Task: estimate the PET-MAD-S 1.6 (machine-learned potential) result for HfZr₄N₅ [I4/mmm, no. 139] (+1.2% biaxial strain in the (001) plane).
Answer: ΔE vs. the undeformed cell 5.519 meV per atom and avg. in-plane stress (+ = tension) 5.929 GPa

Task: estimate the r2SCAN result for Pd₂NiSn₄ [R3̄m, no. 166].
Answer: cell volume per atom 20.2 Å3/atom

Task: estimate the HSE06 result for SbI₃ [P3̄1m, no. 162] (on the lattice of RuI3).
Answer: calculated energy band gap 1.45 eV
Experiment gives unstrained SbI3 (R-3) a band gap of 2.3 eV.

Task: estimate the PBE0 result for LiBrF₆ [R3̄m, no. 166].
Answer: calculated energy band gap 5.37 eV

Q: What does r2SCAN give for Cs₅AuO₂Te [P4/mmm, no. 123]?
A: The calculated energy band gap is 1.36 eV.

Task: estimate the r2SCAN result for Ce2N2Cl5 [Cmmm] (at 1 GPa) (remark: doubtful).
Answer: near-Fermi-level density of states (DOS, window half-width ≈ 0.2 eV) 1.084 states/eV per atom

Task: estimate the PBEsol result for LiBiSi2O6 [R3].
Answer: calculated energy band gap 3.43 eV

Task: estimate the PET-OMAD-S+D3(BJ) (machine-learned potential) result for rhombohedral As (-2% uniaxial strain along [1-100]) (remark: doubtful: it relaxed to a cell whose proportions differ from the given one's by over 8%; without LO-TO splitting).
Answer: highest Γ-point phonon frequency 228 cm^-1
Experiment gives unstrained As (R-3m) a highest zone-centre phonon of 257 cm⁻¹ (A1g mode, crystalline arsenic, Raman).

Task: estimate the HSE06+D3 result for PbZnTe2 [R3m] (+2% biaxial strain in the (0001) plane).
Answer: calculated energy band gap 0.97 eV

Task: estimate the vdW-DF-cx result for Hf4Ir3RhPt4Zn4 [P-43m].
Answer: near-Fermi-level density of states (DOS, window half-width ≈ 0.4 eV) 0.528 states/eV per atom

Q: What does mBJ give for alpha-cristobalite GeO₂ [P4₁2₁2, no. 92] (+2% uniaxial strain along [100])?
A: The calculated direct gap Eg,dir is 6.162 eV.
When unstrained GeO2 (rutile, P42/mnm) is measured, the band gap is 4.68 eV.

Q: What does PBEsol give for α-NaN₃?
A: The strong-absorption edge at α = 10 × 10⁴ cm⁻¹ is 4.749 eV, the power reflection coefficient at 589 nm is 9.546 %, the index of refraction at 589 nm is 1.894, the optical extinction coefficient at a wavelength of 589 nm is 0.000, the index of refraction at 193 nm is 0.299 and the optical extinction coefficient at a wavelength of 193 nm is 1.860.
Experiment gives NaN3 (R-3m) a refractive index of 1.38 (in the basal plane).

Q: What does r2SCAN give for B₂Br₃I₃ [Pm, no. 6] (at 6 GPa)?
A: The calculated energy band gap is 2.67 eV.

Q: What does LDA give for CaMgS₂ [Pmmn, no. 59]?
A: The cell volume per atom is 20.4 Å3/atom.

Task: estimate the PET-OMat-S (machine-learned potential) result for ScAl3N4 [R3m].
Answer: Voigt–Reuss–Hill shear modulus 86.84 GPa, polycrystalline Young's modulus (Hill) 222.6 GPa, elastic stiffness coefficient c11 321.8 GPa, elastic stiffness coefficient c12 102.4 GPa, elastic stiffness coefficient c13 75.52 GPa and elastic stiffness coefficient c33 382.8 GPa

Task: estimate the r2SCAN result for K₃SeF [Pm3̄m, no. 221] (on the lattice of K3TeF).
Answer: calculated energy band gap 2.57 eV

Task: estimate the HSE06 result for Ba₂HfOS₃ [Immm, no. 71] (+1% biaxial strain in the (001) plane).
Answer: calculated energy band gap 2.66 eV

Q: What does r2SCAN+rVV10 give for C₂H₄P₄ [Cc, no. 9]?
A: The orientationally averaged effective hole mass (harmonic average) is 2.431 m_0.

Task: estimate the HISS result for GdAg₂In [P4/mmm, no. 123] (P4/mmm order with 67% unlike pairs).
Answer: magnetic moment 1.87 μ_B/atom

Q: What does r2SCAN give for Y₆Cu₂ZnAg₃ [I4mm, no. 107]?
A: The heat of formation is -0.31 eV atom⁻¹.

Q: What does r2SCAN+D3(BJ) give for CuOF [Pna2₁, no. 33]?
A: The heat of formation is -0.92 eV atom⁻¹.

Q: What does HSE06 give for Pb₃Sb₂O₈ [C2/m, no. 12] (remark: doubtful: it includes the strain energy of another functional's geometry)?
A: The heat of formation is -1.16 eV atom⁻¹.

Task: estimate the PBEsol+U result for In2MnZnF6 [Fm-3m] (-3% uniaxial strain along [110]).
Answer: magnetic moment 0.50 μ_B/atom

Q: What does PBEsol give for Sn3Ge3Se5Te [P4mm] (-0.8% biaxial strain in the (001) plane)?
A: The ΔE vs. the undeformed cell is 1.802 meV per atom and the avg. in-plane stress (+ = tension) is -1.353 GPa.

Task: estimate the HSE06 result for wurtzite MgS [P63mc].
Answer: calculated direct gap Eg,dir 4.526 eV and E − EZB -9.66 meV per atom

Task: estimate the r2SCAN+rVV10 result for Pb3O4 [Pbam] (-0.5% biaxial strain in the (001) plane).
Answer: average electron effective mass 0.54 m_0

Q: What does DD-r2SCANH give for Si2H8N2 [P21/c] (at 2 GPa)?
A: The calculated energy band gap is 5.45 eV.

Task: estimate the r2SCAN result for Zr₂GeSb₃ [P4̄m2, no. 115].
Answer: cell volume per atom 22.7 Å3/atom

Task: estimate the AM05 result for In₂Al₄As₅Bi [P3m1, no. 156].
Answer: cell volume per atom 26.1 Å3/atom

Q: What does Stillinger-Weber (force field) give for Cd7HgS7Se [R3m]?
A: The cell volume per atom is 25.2 Å3/atom.

Task: estimate the MACE-MPA-0 (machine-learned potential) result for FeRuCo₁₆ [C2/m, no. 12] (remark: without LO-TO splitting).
Answer: highest Γ-point phonon frequency 226 cm^-1

Task: estimate the r2SCAN result for Cs2Na2HfTe4 [C222] (remark: doubtful).
Answer: average electron effective mass 1.33 m_0